Compound; Symmetry; Case; Method; Remark; Specific surface energy [J/m^2]
Ti₅Sn₂N₃; R3̄m; (101̄1) surface; r2SCAN+rVV10; -; 1.67
ordered CdTe₀.₈₇₅Se₀.₁₂₅; F4̄3m; (100) surface; r2SCAN+rVV10; -; 0.45
TaNb₆Sb; Pm3̄; (210) surface; PBEsol; -; 2.47
SnSe3; P21/m; (10-2) surface; r2SCAN+rVV10; -; 0.29
Y₂Cu₇; R3̄m; (112̄9) surface; r2SCAN; -; 1.42
CaZrMo(PO₄)₃; R3c; (112̄6) surface; r2SCAN+U; perhaps lowered by a distortion; 1.03
Ca₂CuO₃; Immm; (112) surface; r2SCAN; -; 1.19
TiMoS₃; P2₁/m; (101̄) surface; r2SCAN; -; 0.23
Ni3Sn-type Ti₃In; -; (0001) surface; r2SCAN; -; 1.86
Lu7Ru2Te2; Imm2; (031) surface; r2SCAN; -; 0.90
CaMnO₃; Pnma; (121) surface; r2SCAN; -; 1.33
CsCl-type LuCd; Pm3̄m; (110) surface; r2SCAN; -; 1.16
Ti2Si; I4/mcm; (332) surface; LDA; -; 2.59
Ag₂BeSnTe₄; I4̄2m; (213) surface; r2SCAN+rVV10; -; 0.44
LuAl₃C₃; P6₃/mmc; (0001) surface; r2SCAN; may be polar; 1.99
Bi₈Se₇; P3̄m1; (0001) surface; r2SCAN+rVV10; -; 0.15